Simulation summary

Sc3Pt2Ga3, (10-10) film, about 12 Å thick (on the ordered crystal's own axes), with Ni for the outermost Pt by BEEF-vdW -> work function Φ 3.73 eV
HfNbCr4 [F-43m], Co substituting for Cr, 1 in 16 by optB86b-vdW (remark: doubtful: it includes the strain energy of another functional's geometry) -> energy of substitution 0.03 eV
Cu3NiTeSe3 [R3m] by AM05 -> average volume per atom 20.1 Å^3/atom
Ti2CoCu [Fm-3m], point defect Zn_Cu, substituted fraction x = 1/8 by AM05 (remark: doubtful: it includes the strain energy of another functional's geometry) -> energy of substitution -0.08 eV
ordered ZnS0.5Se0.25Te0.25 [Pmm2], neutral point defect Se_Te, 32-atom supercell, elemental reference states by revTPSS (remark: doubtful: it includes the strain energy of another functional's geometry) -> E_form -0.73 eV
SrScSn [P4/nmm], (100) slab, slab thickness = 11.9 Å by r2SCAN+SOC (remark: doubtful: it includes the strain energy of another functional's geometry) -> γ_surf 0.91 J/m2
ScMo2Al4 [I4/mmm], (101) slab, slab thickness = 16.5 Å by SG4 -> DOS within ~0.2 eV of E_F 0.512 states/eV per atom
ZrRuNiIn [F-43m], (110) slab, slab thickness = 4.5 Å by r²SCAN -> DOS within ~0.2 eV of E_F 0.561 states/eV per atom
Fr9BiSb2 [Immm] by r²SCAN -> average volume per atom 53.6 Å^3/atom
2H-NbSe2 [P63/mmc], Br substituting for Se, 1 in 16 by TM (remark: doubtful: the cells may differ in a second way, such as a distortion that only some of them made, so their differences needn't come from the stated change) -> DOS within ~0.4 eV of E_F 0.606 states/eV per atom
YPd6Zn5, (010) film, about 12 Å thick ({110} on the underlying tetragonal axes), with Ni for the outermost Pd by HSE06 -> calculated E_gap 0.00 eV
ZnS2C2O6F6 [R-3], nanosheet, 2-layer stack by r2SCAN+D3(BJ) -> average electron effective mass 1.02 m₀